4H-SiC (P63mc), vacancy of C next to a vacancy of Si, 4H polytype, charge -3, spin 1/2, on the hexagonal site of C and the quasi-cubic site of Si, about Cs symmetry, nucleus: C with 4 Si at 1.87 to 1.91 Å, 1.87 Å from the atom with the most spin by hybrid DFT (HSE06) => ¹³C hyperfine tensor eigenvalue with the smallest absolute value 6.38 MHz, intermediate-magnitude principal value of the ¹³C hyperfine tensor 6.42 MHz, largest-magnitude principal value of the ¹³C hyperfine tensor 16.3 MHz, core contribution to A_iso(¹³C) -2.48 MHz